DFT results

splitting of the silicon–bromine bond of SiH2(SiH3)–Br (a cluster mimicking silicon etched with a halogen) by HF2⁻ in water, 3 further explicit waters, etchant at 1 mol/L, associative path / ωB97M-V/SMD//B3LYP-D4 (remark: this method missed its lab check; rough, as its top isn't a saddle) / overall free-energy barrier ΔG‡ (25 °C, largest climb from the reactants or any earlier minimum) 25.9 kJ/mol / log10 of the pseudo-first-order Eyring rate constant per bond in s⁻¹ at 25 °C and 1 mol/L etchant 8.3 / log k_2 (Eyring, per bond, k_2 in M⁻¹ s⁻¹, 25 °C, infinite dilution) 8.3
aqueous cleavage of the Si-P bond of Si(OH)3-PH2 (a cluster model of phosphorus-doped silicon) by HF, 3 further explicit waters, etchant at 1 mol/L, an alternative to the lowest path found, direct path with no adduct / ωB97M-V/C-PCM//B3LYP-D4 (remark: this method missed its lab check) / overall free-energy barrier ΔG‡ (25 °C, largest climb from the reactants or any earlier minimum) 81.0 kJ/mol
the aqueous oxidation of the Ge-Si bond of GeH(OH)2-SiH3 (a cluster model of SiGe) by H2O2 with HF, 3 further explicit waters, etchant at 1 mol/L, its parts already together, multistep oxidation / PBE0-D3(BJ)/SMD//B3LYP-D4 (remark: this method missed its lab check; B3LYP-D4 and ωB97M-V disagree, so the saddle may be misplaced; ωB97M-V's barriers for Ge and SiGe are far above those from measured etch rates) / overall free-energy barrier ΔG‡ (25 °C, largest climb from the reactants or any earlier minimum) 67.6 kJ/mol / log₁₀(k_TST/s⁻¹) per bond (25 °C, [preassociated etchant] = 1 M) 1.0
reaction SiF3-SiH2SiH3 + HF2⁻ (Si-Si cleavage, aqueous, Si cluster model), 3 further explicit waters, etchant at 1 mol/L, associative path / PBE0-D3(BJ)/SMD//B3LYP-D4 (remark: this method missed its lab check) / overall free-energy barrier ΔG‡ (25 °C, largest climb from the reactants or any earlier minimum) 60.0 kJ/mol / log10 of the pseudo-first-order Eyring rate constant per bond in s⁻¹ at 25 °C and 1 mol/L etchant 2.3